1. 2H-AlN, substitutional magnesium impurity at the aluminum site neighboring a substitutional zirconium impurity at the aluminum site, charge +1, spin 1/2, about Cs symmetry, nucleus: Al with 4 N at 1.87 to 1.91 Å, 1.91 Å from the atom with the most spin: HSE06 hybrid DFT (remark: the isotropic part lacks core polarization) smallest-magnitude principal value of the ²⁷Al hyperfine tensor -24.2 MHz, principal ²⁷Al hyperfine coupling of second-largest magnitude -26.9 MHz, largest-magnitude principal value of the ²⁷Al hyperfine tensor -27.8 MHz